## vacuum-separated HfO2 (100) slab containing 8 cation planes and constructed from the tetragonal structure (space group P42/nmc), H2O adsorbed on both surfaces at 4 per 37 Å² each, indexed to lattice parameters 3.6, 3.6 and 5.2 Å
r2SCAN+rVV10 results
remark: not checked against measurements; it may have no barrier to the lower form; some molecules are loosely bound and turn easily; sensitive to the arrangement of H; only metastable
d_7,8 (cation layers numbered from the higher-E_vac surface): 1.487 Å

## aqueous cleavage of the Si-B bond of Si(OH)3-BH3⁻ (a cluster model of boron-doped silicon) by HF2⁻, 1 M etchant, +3 explicit H2O, direct reaction, no adduct formed
ωB97M-V/C-PCM//B3LYP-D4 results
remark: this method missed its lab check; continuum solvation is poor at so high a charge
Gibbs free energy of the reactant complex relative to the separated reactants at 25 °C: 17.9 kJ/mol
relative Gibbs free energy of transition state 1 (H transfer, 25 °C, separated reactants = 0): 113.4 kJ/mol
G_rel (intermediate, scissile bond intact, 25 °C, zero at separated reactants): 34.6 kJ/mol
Gibbs energy of the second transition state relative to the separated reactants (Si-F forms and Si-B breaks, 25 °C): 69.4 kJ/mol
G_rel of the product complex (25 °C, reference: infinitely separated reactants): -99.3 kJ/mol

## SiOCH model surface of methylated a-SiO2 (2.8 Si-CH3/nm², 1.4 OH/nm²), dicarbonyl(cyclopentadienyl)cobalt adsorbed on a full inhibitor layer of bis(dimethylamino)dimethylsilane (bound by SiMe2(NMe2)2 + H* → SiC4H12N* + C2H7N; 0.7 per nm²), cell footprint 1.45 nm²
r2SCAN+rVV10 results
remark: not checked against measurements; one patch of a glass that a learned potential made; the slab may have a lower form
molecular E_ads, negative for exothermic adsorption: -0.56 eV

## gaseous SiH(NHtBu)2⁺, cation of: bis(tert-butylamido)hydridosilicon
ωB97M-V//ωB97X-D3(BJ) results
ground-state 2S + 1 value: 1